cubic BeTe (F-43m), (110) APB with an in-plane rigid-body translation, translation state displaced in-plane from the ideal structure, recurring with a period of 30 Å by r2SCAN (remark: not checked against measurements) → theoretical decrease in band gap 0.108 eV, VBM shift relative to the perfect crystal 0.069 eV, conduction band minimum relative to that of the pristine bulk -0.039 eV
gas-phase dissociation Ta(NtBu)(NMe2)2 → Ta(NMe2)2 + NtBu by PBE0-D3(BJ)//ωB97X-D3(BJ) (remark: not checked against measurements) → dissociation energy at 0 K 5.90 eV
gaseous CF3I⁻, doublet, anion of: trifluoroiodomethane by ωB97X-D3(BJ) → zero-point vibrational energy 0.314 eV, lowest harmonic wavenumber ν̃_min 89 1/cm, harmonic wavenumber of the highest-frequency mode 1089 1/cm
gaseous SiF3(NHtBu), name: (tert-butylamino)trifluorosilane by B2GP-PLYP-D3(BJ)//ωB97X-D3(BJ) (remark: not checked against measurements; the ion is at best metastable) → vertical detachment energy of the anion 1.76 eV
bixbyite In2O3 (Ia-3), Ag on In's site, charge +2, on the In site with 6 O at 2.18 Å by r2SCAN (remark: such values missed their lab check) → initial-state O 1s core-level binding-energy shift relative to the perfect crystal, averaged over 6 atoms 2.0 Å from the defect center 1.70 eV, initial-state O 1s core-level binding-energy shift relative to the perfect crystal, averaged over 2 atoms 4.5 Å from the defect center 0.75 eV
monoclinic (P21/c) Hf0.5Zr0.5O2 with Al on 9.38% of the cation sites and P on 9.38% of the cation sites, stress-free, one quasi-random Hf13Zr13Al3P3O64 cell by r2SCAN+rVV10 (remark: not checked against measurements) → mean high-frequency relative permittivity 4.40
amorphous SiO2 with 4.1 OH per nm², etch step (*O)SiF3 + NH3(g) → *OH + SiF3(NH2)(g) (NH3 breaking the last Si-O back bond; once the site has reacted with 2 HF), at the Si that starts bonded to F at 1.56, F at 1.57, F at 1.57 and O at 1.60 Å, whose 1.60 Å bond breaks, 1.45 nm² cell by transition-state theory on rev-vdW-DF2//r2SCAN+rVV10 (remark: r2SCAN+rVV10 missed its lab check on barriers; a higher saddle may lie on the way; one patch of a glass that a learned potential made; one site of one small amorphous model; the surface is metastable, as it has a lower form) → log base 10 of the number of barrier crossings per second per open site from the gas at 250 °C and 1 Torr -5.2, log base 10 of the number of barrier crossings per second per open site from the gas at 600 °C and 1 Torr -2.5, log10(k/s⁻¹) for barrier crossing from the adsorbed state at 25 °C -12.3, log10(k/s⁻¹) for barrier crossing from the adsorbed state at 250 °C -1.3, log10(k/s⁻¹) for barrier crossing from the adsorbed state at 600 °C 4.5
amorphous Al2O3 with 7.2 OH groups/nm², N atom (bonded to 2 C and Al; one of 2 alike) of intact adsorbed Al(NMe2)3, coverage 0.90 × 10¹⁴ cm⁻² by r2SCAN ΔSCF on r2SCAN+rVV10 geometries (remark: not checked against measurements; one small patch, and a learned potential made the glass; the surface is metastable, as it has a lower form; at best metastable, as a reacted form is lower; a bond of the surface opens) → E_b(N 1s) − E_b(1s of N bonded to 2 C and Al in gaseous Al(NMe2)3) -0.74 eV, initial-state part of the N 1s shift (relative to N bonded to 2 C and Al in gaseous Al(NMe2)3) -0.11 eV, final-state (screening) part of the N 1s shift (relative to N bonded to 2 C and Al in gaseous Al(NMe2)3) -0.63 eV
beta-PtO2 by RPBE//rev-vdW-DF2 (remark: not checked against measurements) → harmonic-phonon reaction enthalpy for formation from solid Pt and O2 gas (298 K, 1 bar) -0.277 eV per atom
the gas-phase reaction Si(CH2tBu)(OMe)3 → Si(OMe)3 + CH2tBu by a collision-limit estimate on ωB97M(2)//PBE0-D3(BJ) (remark: not checked against measurements) → upper-bound log10 k(p→∞) at 200 °C, with k in s⁻¹ -23.2, upper-bound log10 k(p→∞) at 300 °C, with k in s⁻¹ -15.5, upper-bound log10 k(p→∞) at 400 °C, with k in s⁻¹ -10.1
wurtzite AlN with Mg on 16.7% of the cation sites and Zr on 16.7% of the cation sites, stress-free, one quasi-random Al32Mg8Zr8N48 cell, single domain by LDA (remark: not checked against measurements) → stress-form piezoelectric constant (e33) 2.61 C m⁻², stress-form piezoelectric constant (e31) -0.76 C m⁻², stress-form piezoelectric constant (e15) -0.34 C m⁻², clamped-film piezoelectric coefficient e31,f -2.30 C m⁻²
a-SiC:H with 42 at.% H (modeled as Si40C44H60), reaction Si-C + H2 → Si-H + H-C of one molecule with one Si-C bond, at one 2.1 Å bond picked for a low product, with the attacked Si bonded to 4 C, and the leaving C to 4 Si at angles of 98°, 109° and 128° to the bond by r2SCAN+rVV10 (remark: the glass is a bond-switching model; other bonds change too) → zero-point vibrational energy (ZPVE) correction to the saddle-point energy relative to the free molecule and the gas-free glass 0.15 eV